Computed values

Sc4CP2 in Pbam
functional: r2SCAN meta-GGA
average net Bader charge per Sc atom: 1.60 e
average net Bader charge per C atom: -2.41 e
average net Bader charge per P atom: -1.99 e

Ra(OH)₂·H₂O in Pmc2₁
functional: r2SCAN+rVV10
average net Bader charge per Ra atom: 1.67 e
average net Bader charge per O atom: -1.33 e
average net Bader charge per H atom: 0.58 e

In₄GaSn in P4/mmm
functional: r2SCAN meta-GGA
average net Bader charge per In atom: 0.07 e
average net Bader charge per Ga atom: -0.15 e
average net Bader charge per Sn atom: -0.14 e

Ca₃CrN₃ in Cmcm
functional: r2SCAN meta-GGA
average net Bader charge per Ca atom: 1.42 e
average net Bader charge per Cr atom: 0.91 e
average net Bader charge per N atom: -1.73 e

RbLiSeF6 in P312
functional: r2SCAN meta-GGA
average net Bader charge per Rb atom: 0.94 e
average net Bader charge per Li atom: 0.92 e
average net Bader charge per Se atom: 2.33 e
average net Bader charge per F atom: -0.70 e

Pd₃Au₈ in C2/m
functional: r2SCAN meta-GGA
average net Bader charge per Pd atom: 0.09 e
average net Bader charge per Au atom: -0.03 e

Rb₆US₆ in R3̄
functional: r2SCAN+rVV10
average net Bader charge per Rb atom: 0.79 e
average net Bader charge per U atom: 2.24 e
average net Bader charge per S atom: -1.17 e

Ni2NbAl in Fm-3m
functional: r2SCAN meta-GGA
average net Bader charge per Ni atom: -1.28 e
average net Bader charge per Nb atom: 1.11 e
average net Bader charge per Al atom: 1.45 e

TiMnPt14 in P4/mmm
functional: r2SCAN meta-GGA
average net Bader charge per Ti atom: 1.71 e
average net Bader charge per Mn atom: 1.13 e
average net Bader charge per Pt atom: -0.20 e

Au₂(Se₆)(AsF₆)₂ in P1̄
functional: r2SCAN+rVV10
average net Bader charge per Au atom: 0.22 e
average net Bader charge per As atom: 3.26 e
average net Bader charge per Se atom: 0.25 e
average net Bader charge per F atom: -0.70 e

LaNi₉Si₃ in C2/m
functional: r2SCAN meta-GGA
average net Bader charge per La atom: 1.45 e
average net Bader charge per Ni atom: -0.23 e
average net Bader charge per Si atom: 0.19 e

Ba₇Pd₄Au in Cm
functional: r2SCAN meta-GGA
average net Bader charge per Ba atom: 1.09 e
average net Bader charge per Pd atom: -1.56 e
average net Bader charge per Au atom: -1.40 e

monoclinic KH₂PO₄ in P2₁
functional: r2SCAN meta-GGA
average net Bader charge per K atom: 0.90 e
average net Bader charge per H atom: 0.66 e
average net Bader charge per P atom: 3.86 e
average net Bader charge per O atom: -1.52 e

C6H11NO2 in P21/c
functional: r2SCAN+rVV10
average net Bader charge per C atom: 0.41 e
average net Bader charge per H atom: 0.12 e
average net Bader charge per O atom: -1.24 e
average net Bader charge per N atom: -1.33 e

Tutton salt Rb₂Mn(SeO₄)₂·6H₂O
functional: r2SCAN+U
average net Bader charge per Rb atom: 0.90 e
average net Bader charge per Mn atom: 1.61 e
average net Bader charge per H atom: 0.64 e
average net Bader charge per Se atom: 2.95 e
average net Bader charge per O atom: -1.21 e

Ba₄Mn₃ThO₁₂ in R3̄m
functional: r2SCAN+U
average net Bader charge per Ba atom: 1.61 e
average net Bader charge per Mn atom: 1.96 e
average net Bader charge per Th atom: 2.68 e
average net Bader charge per O atom: -1.25 e

Zn2NiAsO6 in C2/c
functional: r2SCAN+U
average net Bader charge per Zn atom: 1.37 e
average net Bader charge per Ni atom: 1.47 e
average net Bader charge per As atom: 2.87 e
average net Bader charge per O atom: -1.18 e

Ba₃In₂Sb₄ in Pnnm
functional: r2SCAN+rVV10
average net Bader charge per Ba atom: 1.31 e
average net Bader charge per In atom: 0.41 e
average net Bader charge per Sb atom: -1.18 e

Mg₂As₂O₅ in P1̄
functional: r2SCAN meta-GGA
average net Bader charge per Mg atom: 1.76 e
average net Bader charge per As atom: 1.77 e
average net Bader charge per O atom: -1.41 e

Fr₃KCl₄ in Cmmm
functional: r2SCAN+rVV10
average net Bader charge per Fr atom: 0.86 e
average net Bader charge per K atom: 0.87 e
average net Bader charge per Cl atom: -0.86 e

C₅H₄OS₃ in P2₁/c
functional: r2SCAN+rVV10
average net Bader charge per C atom: 0.06 e
average net Bader charge per H atom: 0.06 e
average net Bader charge per O atom: -1.20 e
average net Bader charge per S atom: 0.22 e

Zn₂GaV₃O₈ in R3̄
functional: r2SCAN+U
average net Bader charge per Zn atom: 1.34 e
average net Bader charge per Ga atom: 1.98 e
average net Bader charge per V atom: 1.93 e
average net Bader charge per O atom: -1.31 e

ScHfAl₆ in P4/mmm
functional: r2SCAN meta-GGA
average net Bader charge per Sc atom: 1.25 e
average net Bader charge per Hf atom: 0.71 e
average net Bader charge per Al atom: -0.33 e

V₆Cr₅Ga in Immm
functional: r2SCAN meta-GGA
average net Bader charge per V atom: 0.50 e
average net Bader charge per Cr atom: -0.41 e
average net Bader charge per Ga atom: -0.96 e